Compound	Case	Functional	Remark	Nearest-neighbour N–La distance, charge state -3 [Å]
A-type lanthanum oxide	Nᵢ center	r²SCAN	the guest may have taken a host atom's site	2.66